Compound & Symmetry & Method & Magnitude of ms(Mn) with SOC [Bohr magnetons] \\
\hline
MnSnI4 & C2/m & r2SCAN+U+rVV10 & 4.64 \\